* gaseous TeOF2, name: difluorooxotellurium: ωB97X-D3(BJ) distance between Te and O 1.749 angstrom, Te(center)–F(ligand) distance 1.880 angstrom, F–Te–F angle 91 °, F–Te–O angle 103 °
* aqueous cleavage of the Si-O bond of Si(OH)2-O in the ring Si(OH)2O(Si(OH)2O)3 (a cluster model of SiO2) by F⁻, 3 additional explicit H₂O, etchant at 1 mol L⁻¹, associative reaction path: ωB97M-V/SMD//B3LYP-D4 (remark: this method missed its lab check) reactant-complex free energy at 25 °C, referenced to the free reactants -15.5 kJ/mol, Gibbs free energy of the first transition state (Si-F bond formation) relative to the separated reactants at 25 °C 15.3 kJ/mol, ΔG(separated reactants → intermediate adduct) at 25 °C -1.2 kJ/mol, Gibbs free energy of TS2 (Si–O bond cleavage) relative to the separated reactants at 25 °C 32.4 kJ/mol, ΔG of the product complex vs. separated reactants (25 °C) 3.1 kJ/mol
* the second transition state in the aqueous cleavage of the Ga-N bond of Ga(OH)2(H2O)-NHGa(OH)2(H2O) (a cluster model of GaN) by NH2OH (by its O), 3 further explicit waters, etchant at 1 mol/L, a path on which the metal first binds the new group; at this point: Ga-N breaks: B3LYP-D4/C-PCM gallium–nitrogen separation along the bond to the leaving group 2.668 angstrom, modulus of the imaginary frequency ω_i 121 cm-1
* Mo [Im-3m], jump of one host Mo atom into a neighboring Mo vacancy, 2.73 Å jump with fractional vector 0.5, 0.5, 0.5: RPBE (remark: not checked against measurements) forward hop barrier 1.24 eV